Formula; Space group; Method; Young's modulus [GPa]
Sr2Bi2O2Te3; C2/m; DFT (r2SCAN); 41
Sc3UN4; I4/mmm; DFT (r2SCAN); 325
Cu2ZnSiTe2Se2; C2; DFT (r2SCAN); 75
Y2In; P63/mmc; DFT (r2SCAN); 77
Ba2ZnS3; Pnma; r2SCAN+rVV10; 71
AgCuHgSnSe4; I-4; r2SCAN+rVV10; 41
AgHgBr3; P2_1/m; r2SCAN+D4; 14